Computed values

- Co8N in No. 225: r2SCAN density 8.75 g/cm³, energy above competing phases 86 meV/atom, cohesive energy 4.65 eV/atom, states at Fermi level 0.77 per eV per atom
- La2ScAlO6 in R-3: r2SCAN density 6.14 g/cm³, cohesive energy 6.96 eV/atom
- Ni3Hf in No. 166: r2SCAN density 11.70 g/cm³, energy above competing phases -57 meV/atom, cohesive energy 5.58 eV/atom, states at Fermi level 0.24 per eV per atom
- TiZr2NaF11 in No. 12: r2SCAN density 3.49 g/cm³, energy above competing phases 18 meV/atom
- Li2AgPS4 in I-42m: r2SCAN density 2.93 g/cm³, cohesive energy 3.46 eV/atom
- OsScBa2O6 in No. 225: PBE density 7.29 g/cm³, energy above competing phases -67 meV/atom, cohesive energy 6.01 eV/atom, states at Fermi level 0.09 per eV per atom
- NbMn2O3F3 in No. 4: r²SCAN+U density 4.45 g/cm³, energy above competing phases 43 meV/atom
- WBeO4 in No. 216: r2SCAN density 3.58 g/cm³, energy above competing phases 45 meV/atom, cohesive energy 6.34 eV/atom
- Pb2BaIF5 in No. 129: r2SCAN density 7.02 g/cm³, energy above competing phases -36 meV/atom, cohesive energy 4.32 eV/atom
- NaCuMnTe2 in R3m: r2SCAN density 5.13 g/cm³, cohesive energy 3.14 eV/atom
- Co3LiSi2 in No. 164: r2SCAN density 6.59 g/cm³, energy above competing phases -41 meV/atom, cohesive energy 4.58 eV/atom, states at Fermi level 0.22 per eV per atom
- LiHgInPb in P2/m: r2SCAN density 8.97 g/cm³, energy above competing phases 77 meV/atom, cohesive energy 1.94 eV/atom, states at Fermi level 0.35 per eV per atom
- ZnSO4 in No. 2: r2SCAN density 2.10 g/cm³, energy above competing phases 40 meV/atom, cohesive energy 4.16 eV/atom; vs measured: ZnSO4 (Pnma): density 3.8 g/cm³, cohesive energy 2389 kJ/mol (enthalpy of atomisation at 298.15 K)
- KClO3 in No. 62: PBEsol density 2.34 g/cm³; vs measured: KClO3 (P21/m): density 2.35 g/cm³ (specific gravity relative to water)
- Ta2W3Re2Ni2 in I4/mmm: r2SCAN density 17.44 g/cm³, cohesive energy 7.34 eV/atom, states at Fermi level 0.38 per eV per atom
- LuOBr in No. 129: r²SCAN+rVV10 density 7.74 g/cm³, energy above competing phases 13 meV/atom, cohesive energy 6.15 eV/atom
- BiCsSe2 in No. 166: PBE density 5.92 g/cm³, energy above competing phases -12 meV/atom, cohesive energy 2.90 eV/atom
- MoRb2Cl4 in No. 123: r²SCAN+U+rVV10 density 2.99 g/cm³, energy above competing phases 70 meV/atom
- Fe2Ge in Pbcm: r2SCAN density 8.46 g/cm³, cohesive energy 4.28 eV/atom
- Rh2ErGe2 in No. 139: PBE density 9.80 g/cm³, energy above competing phases 1 meV/atom, states at Fermi level 0.53 per eV per atom
- HgRb2Cl2F2 in No. 139: r2SCAN density 4.56 g/cm³, energy above competing phases -43 meV/atom, cohesive energy 2.96 eV/atom
- TmIrH2 in P4/mmm: r2SCAN density 13.82 g/cm³, states at Fermi level 0.248 per eV per atom
- Bi2IBr in C2/m: r²SCAN+rVV10 density 6.81 g/cm³, energy above competing phases 19 meV/atom, cohesive energy 2.43 eV/atom
- VTh4S5 in No. 166: r2SCAN density 8.66 g/cm³, energy above competing phases 108 meV/atom, cohesive energy 6.14 eV/atom, states at Fermi level 0.46 per eV per atom
- BePO3F in P21: r²SCAN+rVV10 density 2.63 g/cm³, energy above competing phases 8 meV/atom, cohesive energy 5.59 eV/atom
- La2SnS5 in Pbam: r2SCAN density 5.07 g/cm³, cohesive energy 5.02 eV/atom
- La6PdI10 in I4/mmm: r²SCAN+rVV10 density 6.22 g/cm³, energy above competing phases 54 meV/atom, cohesive energy 4.11 eV/atom, states at Fermi level 0.50 per eV per atom
- tetragonal TiSrO3: r2SCAN density 5.11 g/cm³, energy above competing phases -47 meV/atom, cohesive energy 6.45 eV/atom; vs measured: TiSrO3 (Pm-3m): density 5.12 g/cm³ (293 K)
- Cu4Pd in No. 87: r2SCAN density 9.82 g/cm³, energy above competing phases 11 meV/atom, cohesive energy 4.00 eV/atom, states at Fermi level 0.30 per eV per atom
- VCsF4 in No. 123: r²SCAN+U density 4.23 g/cm³, energy above competing phases 5 meV/atom
- PrP2 in No. 14: PBE density 5.08 g/cm³, energy above competing phases 6 meV/atom, states at Fermi level 0.07 per eV per atom
- ScFeGe2O7 in No. 5: r²SCAN+U density 4.52 g/cm³, energy above competing phases 34 meV/atom